Computed values

Within HSEsol, Li3PSe2S2 [Fmm2, No. 42] is found to have a calculated band gap of 3.21 eV.
Within r2SCAN meta-GGA, the neutral point defect P_Al (next to 1 As and 3 P) in AlGa2PAs2 [Pm, No. 6] (24-atom simulation cell, with respect to the elemental phases) (remark: doubtful: it includes the strain energy of another functional's geometry) is found to have a formation energy of 3.28 eV.
Substitutional vanadium on the P site in GaPO4 (gallium orthophosphate) [I-4, No. 82] (1-in-5 replacement) was studied in DFT (PBE), where its lattice constant a equals 5.078 Å, its lattice constant c equals 7.609 Å, its mean distance from the doped site to its 4 nearest neighbours equals 1.718 Å and its change in volume per atom equals 4.737 %.
InAl3As4 [P-43m, No. 215] was studied in DFT (PBEsol), where its lattice constant a equals 5.772 Å, its density equals 4.279 g/cm³, its mean distance to the nearest neighbour equals 2.484 Å and its mean distance from Al to its 4 nearest neighbours equals 2.467 Å.